According to DFT-r2SCAN, orthorhombic Mg8Ag2In intermetallic [Imm2, #44] has a principal EFG component V_zz at the Ag site of 2.66 ×10²¹ V/m², an asymmetry parameter of the electric field gradient at Ag of 0.43, a principal EFG component V_zz at the In site of -3.07 ×10²¹ V/m², an asymmetry parameter of the electric field gradient at In of 0.05, a size of the In NMR quadrupolar coupling C_Q of 57.2 MHz and a highest nuclear quadrupole resonance frequency of indium of 9.54 MHz. At the DFT-r2SCAN level, LaRhPdSn2 [P21/m] shows a principal EFG component V_zz at the La site of 4.41 ×10²¹ V/m², an asymmetry parameter of the electric field gradient at La of 0.18, a size of the La NMR quadrupolar coupling C_Q of 22.0 MHz, a highest nuclear quadrupole resonance frequency of lanthanum of 4.70 MHz, a principal EFG component V_zz at the Rh site of 0.37 ×10²¹ V/m² and an asymmetry parameter of the electric field gradient at Rh of 0.77. At the DFT-r2SCAN level, tetragonal YMg3Cu intermetallic [I4mm, #107] shows a principal EFG component V_zz at the Y site of 6.26 ×10²¹ V/m², an asymmetry parameter of the electric field gradient at Y of 0.00, a principal EFG component V_zz at the Cu site of -1.33 ×10²¹ V/m², an asymmetry parameter of the electric field gradient at Cu of 0.00, a size of the Cu NMR quadrupolar coupling C_Q of 7.08 MHz and a highest nuclear quadrupole resonance frequency of copper of 3.54 MHz. At the DFT-r2SCAN level, cubic Ti4P3 (titanium phosphide) [I-43d, #220] shows a principal EFG component V_zz at the Ti site of 0.98 ×10²¹ V/m², an asymmetry parameter of the electric field gradient at Ti of 0.00, a size of the Ti NMR quadrupolar coupling C_Q of 5.84 MHz, a highest nuclear quadrupole resonance frequency of titanium of 1.25 MHz, a principal EFG component V_zz at the P site of 3.72 ×10²¹ V/m² and an asymmetry parameter of the electric field gradient at P of 0.00. According to DFT-r2SCAN, monoclinic Ca8Ag2Ga intermetallic [C2/m, #12] has a principal EFG component V_zz at the Ag site of 1.75 ×10²¹ V/m², an asymmetry parameter of the electric field gradient at Ag of 0.21, a principal EFG component V_zz at the Ga site of 3.35 ×10²¹ V/m², an asymmetry parameter of the electric field gradient at Ga of 0.41, a size of the Ga NMR quadrupolar coupling C_Q of 13.9 MHz and a highest nuclear quadrupole resonance frequency of gallium of 7.13 MHz. According to DFT-r2SCAN, SrMg2Au4 [I4/mmm] has a principal EFG component V_zz at the Sr site of 1.25 ×10²¹ V/m², an asymmetry parameter of the electric field gradient at Sr of 0.00, a size of the Sr NMR quadrupolar coupling C_Q of 9.21 MHz, a highest nuclear quadrupole resonance frequency of strontium of 1.53 MHz, a principal EFG component V_zz at the Mg site of -0.35 ×10²¹ V/m² and an asymmetry parameter of the electric field gradient at Mg of 0.00. At the DFT-r2SCAN level, Sc5CS4 [I4/mmm] shows a principal EFG component V_zz at the C site of -2.05 ×10²¹ V/m² and an asymmetry parameter of the electric field gradient at C of 0.00. According to DFT-r2SCAN, tetragonal HfNi2Cu intermetallic [I4/mmm, #139] has a principal EFG component V_zz at the Hf site of 0.52 ×10²¹ V/m², an asymmetry parameter of the electric field gradient at Hf of 0.00, a size of the Hf NMR quadrupolar coupling C_Q of 42.3 MHz, a highest nuclear quadrupole resonance frequency of hafnium of 9.06 MHz, a principal EFG component V_zz at the Ni site of -0.05 ×10²¹ V/m² and an asymmetry parameter of the electric field gradient at Ni of 0.00. According to r2SCAN+rVV10, C5H9BrI5N5O [P-1] has a principal EFG component V_zz at the O site of -13.8 ×10²¹ V/m², an asymmetry parameter of the electric field gradient at O of 0.83, a size of the O NMR quadrupolar coupling C_Q of 8.55 MHz, a highest nuclear quadrupole resonance frequency of oxygen of 2.33 MHz, a principal EFG component V_zz at the Br site of 5.07 ×10²¹ V/m² and an asymmetry parameter of the electric field gradient at Br of 0.39. At the DFT-r2SCAN level, CaPtIn [P-62m] shows a principal EFG component V_zz at the Ca site of -0.90 ×10²¹ V/m², an asymmetry parameter of the electric field gradient at Ca of 0.14, a size of the Ca NMR quadrupolar coupling C_Q of 0.892 MHz, a highest nuclear quadrupole resonance frequency of calcium of 0.191 MHz, a principal EFG component V_zz at the In site of 3.67 ×10²¹ V/m² and an asymmetry parameter of the electric field gradient at In of 0.69. At the DFT-r2SCAN level, tetragonal TiCr2B2 (titanium chromium boride) [I4/mmm, #139] shows a principal EFG component V_zz at the Ti site of -2.66 ×10²¹ V/m², an asymmetry parameter of the electric field gradient at Ti of 0.00, a size of the Ti NMR quadrupolar coupling C_Q of 15.9 MHz, a highest nuclear quadrupole resonance frequency of titanium of 3.40 MHz, a principal EFG component V_zz at the Cr site of -1.15 ×10²¹ V/m² and an asymmetry parameter of the electric field gradient at Cr of 0.00. At the r2SCAN+rVV10 level, C12H11Br2HgN9O [P-1] shows a principal EFG component V_zz at the O site of -14.2 ×10²¹ V/m², an asymmetry parameter of the electric field gradient at O of 0.81, a size of the O NMR quadrupolar coupling C_Q of 8.80 MHz and a highest nuclear quadrupole resonance frequency of oxygen of 2.40 MHz. According to DFT-r2SCAN, trigonal AcRhRuO6 (actinium rhodium ruthenium oxide) [P312, #149] has a principal EFG component V_zz at the Rh site of -13.0 ×10²¹ V/m², an asymmetry parameter of the electric field gradient at Rh of 0.64, a principal EFG component V_zz at the Ac site of -13.3 ×10²¹ V/m², an asymmetry parameter of the electric field gradient at Ac of 0.30, a principal EFG component V_zz at the Ru site of 4.28 ×10²¹ V/m² and an asymmetry parameter of the electric field gradient at Ru of 0.46. According to r2SCAN+rVV10, C8H4Cu2IN5 [C2/c] has a principal EFG component V_zz at the I site of 26.3 ×10²¹ V/m², an asymmetry parameter of the electric field gradient at I of 0.68, a size of the I NMR quadrupolar coupling C_Q of 438 MHz and a highest nuclear quadrupole resonance frequency of iodine of 122 MHz. According to DFT-r2SCAN, monoclinic Ag3 Br2 F6 Ru1 [C2/m, #12] has a principal EFG component V_zz at the Ru site of -3.70 ×10²¹ V/m², an asymmetry parameter of the electric field gradient at Ru of 0.12, a size of the Ru NMR quadrupolar coupling C_Q of 41.2 MHz, a highest nuclear quadrupole resonance frequency of ruthenium of 12.3 MHz, a principal EFG component V_zz at the Br site of 17.4 ×10²¹ V/m² and an asymmetry parameter of the electric field gradient at Br of 0.57. According to r2SCAN+U, defect pyrochlore CsFe2F6 [Pnma, #62] has a principal EFG component V_zz at the Cs site of 2.10 ×10²¹ V/m², an asymmetry parameter of the electric field gradient at Cs of 0.03, a size of the Cs NMR quadrupolar coupling C_Q of 0.174 MHz and a highest nuclear quadrupole resonance frequency of cesium of 0.037 MHz.